Calculated properties

| crystal | symmetry | system | theory | remark | result |
|---|---|---|---|---|---|
| monoclinic MgZr5P6 | C2/m, no. 12 | - | DFT (r2SCAN) | - | plasma energy ħω_p 4.33 eV; square root of the mean-square Fermi velocity 6.35 ×10⁵ m/s; product of electrical resistivity ρ and carrier mean free path λ 17.4 ×10⁻¹⁶ Ω m²; lowest free-carrier plasma energy 3.62 eV; maximum Drude plasma frequency 4.94 eV; best-axis ρλ 13.8 ×10⁻¹⁶ Ω m² |
| Li5SbS4 | Immm | 121Sb Mössbauer spectrum | DFT (r2SCAN) | - | isomer shift (IS) at the Sb site relative to InSb -9.15 mm/s; Sb quadrupole coupling constant 1.26 mm/s; V_zz(Sb) 2.87 ×10²¹ V/m²; asymmetry parameter η of the Sb EFG tensor 0.98 |
| Zr2TiNbO | P4/mmm | - | DFT (r2SCAN) | - | E_f -1.2 eV per atom |
| cubic Ba3GeO5 | P-43m, no. 215 | - | DFT (r2SCAN) | - | bandgap pressure coefficient α_P 18.7 meV/GPa; calculated dE_g/d ln V -1.44 eV; calculated volume deformation potential of the minimum direct band gap -1.44 eV; bulk modulus (K) 77.2 GPa |
| monoclinic Sr2Ca3Ag4 | P21/c, no. 14 | - | DFT (r2SCAN) | - | plasma energy ħω_p 2.81 eV; square root of the mean-square Fermi velocity 4.00 ×10⁵ m/s; product of electrical resistivity ρ and carrier mean free path λ 26.4 ×10⁻¹⁶ Ω m²; lowest free-carrier plasma energy 2.59 eV; maximum Drude plasma frequency 3.00 eV; best-axis ρλ 23.6 ×10⁻¹⁶ Ω m² |
| orthorhombic Cs2MnTiS4 | Fddd, no. 70 | - | hybrid DFT (HSE06) | - | calculated minimum vertical gap between the valence and conduction bands 2.78 eV |
| monoclinic AgRuSbO6 | C2/c, no. 15 | 121Sb Mössbauer spectrum | DFT (r2SCAN) | - | isomer shift (IS) at the Sb site relative to InSb 6.96 mm/s; Sb quadrupole coupling constant -2.37 mm/s; V_zz(Sb) 5.40 ×10²¹ V/m²; asymmetry parameter η of the Sb EFG tensor 0.31 |
| monoclinic AuRhF5 | C2/c, no. 15 | - | DFT (r2SCAN) | - | average net Bader charge per Au atom 1.21 e; average net Bader charge per Rh atom 1.73 e; average net Bader charge per F atom -0.59 e |
| orthorhombic Ca3Ag4Ge4 | Immm, no. 71 | - | DFT (r2SCAN) | metallic, and in good metals electrons carry most of the heat | Pugh's ductility index (B/G) 1.79; longitudinal sound velocity 4.42 km/s; shear wave velocity 2.50 km/s; average sound speed v_avg 2.78 km/s; characteristic Debye temperature Θ 301 K; minimum phonon thermal conductivity 0.69 W/(m K) |
| monoclinic Y2Zr4Ga3C3 | C2/c, no. 15 | - | DFT (r2SCAN) | - | carbon 2p occupation number per atom 3.3; mean energy of the filled carbon 2p states measured from the Fermi level -2.79 eV |
| orthorhombic NiGaCrO4 | Imma, no. 74 | - | r²SCAN+U | - | chromium 3d occupation number per atom 4.1; mean energy of the filled chromium 3d states measured from the valence band edge -2.58 eV; oxygen 2p occupation number per atom 5.1; mean energy of the filled oxygen 2p states measured from the valence band edge -3.92 eV |
| triclinic C14H10N4 | P-1, no. 2 | - | r²SCAN+rVV10 | - | Pugh's ductility index (B/G) 2.38; longitudinal sound velocity 4.33 km/s; shear wave velocity 2.25 km/s; average sound speed v_avg 2.52 km/s; characteristic Debye temperature Θ 356 K; minimum phonon thermal conductivity 1.1 W/(m K) |
| rhombohedral SrYSe2 | R-3m, no. 166 | - | r²SCAN+rVV10 | - | modulus of rigidity 40.6 GPa; elastic modulus (E) 101 GPa; Poisson ratio 0.24; theoretical density 5.26 g/cm3; bulk modulus (K) 65.1 GPa; universal anisotropic index 1.4 |
| tetragonal FePt (iron platinum) | I41/amd, no. 141 | - | DFT (r2SCAN) | - | CIE L* 80; CIELAB red-green coordinate a* 3; CIE b* -3; metric chroma C*_ab 4 |
| monoclinic Zr2NiIr | P21/m, no. 11 | - | DFT (r2SCAN) | - | energy width ΔE of the hyperbolic window 0.00 eV; mean interband ε″ (800–2500 nm) 41 |
| triclinic C6H14N4O6Zn | P-1, no. 2 | - | r²SCAN+rVV10 | - | m_e* at 17° from c 2.5 m_0; conduction-band effective mass 21° off the bc-plane normal 3.5 m_0; effective electron mass at 6° to the b* axis 4.6 m_0 |